crystal & symmetry & theory & result \\
\hline
SiS2 & P21/c & HSE & calculated energy gap 4.28 eV \\
La2Pd2Si3 & Cmcm & r²SCAN & R(450 nm) 48 %; R(550 nm) 48 %; R(633 nm) 48 %; R(650 nm) 48 % \\
K2Zr(OH)6 & R-3 & r2SCAN+SOC & valence-band spin splitting 0.00 meV; valence-band linear Rashba/Dresselhaus spin-splitting coefficient 0.00 eV Å; spin splitting Δ$_{CB}$ 0.00 meV; spin-splitting coefficient α$_{CB}$ 0.00 eV Å \\
C$_{12}$H$_{28}$O$_4$P$_2$Se$_4$ & P$\bar{1}$ & r2SCAN+rVV10 & ⟨q$_{Bader}$⟩(C) 0.13 e; ⟨q$_{Bader}$⟩(H) 0.03 e; ⟨q$_{Bader}$⟩(P) 2.14 e; ⟨q$_{Bader}$⟩(O) -1.35 e; ⟨q$_{Bader}$⟩(Se) -0.31 e \\